Crystal	Case	Functional	Remark	Ligand uptake energy (negative = exothermic) [eV]
fluorinated w-ZnO(10-10) (11.9 F/nm²)	reaction Zn* + F* + Hhfac(g) → Zn(hfac)* + HF(g) at a top Zn atom (originally bonded to 4 F and 1 O), in-plane supercell area: 1.34 nm2	rev-vdW-DF2//r²SCAN+rVV10	not checked against measurements; the surface is metastable, as it has a lower form	0.00